DFT results

Crystal, Symmetry, Case, Functional, Remark, Result
HfThSi2O8, I-4m2, "neutral O interstitial, 36-atom cell", r2SCAN+rVV10, -, theoretical largest energy gap near the Fermi level 4.809 eV; theoretical electronic gap between occupied and empty levels 4.809 eV
Cu4OSe, P-43m, "substitutional Br on the Se site, substituted fraction x = 1/4", revPBE+D3(BJ), -, theoretical largest energy gap near the Fermi level 0.907 eV; theoretical electronic gap between occupied and empty levels 0.000 eV
AlN, -, "substitutional Ge on the Al site in a sheet, substituted fraction x = 1/16", HSE, "doubtful: the k-mesh, or the interpolation on it, may be too coarse", theoretical largest energy gap near the Fermi level 3.733 eV; total spin moment ms of the cell 1 μ_B; maximum site-projected spin moment 0.040 μ_B
Mo3Se2Te6W, P-6m2, -, vdW-DF-cx, -, theoretical largest energy gap near the Fermi level 0.392 eV; theoretical electronic gap between occupied and empty levels 0.392 eV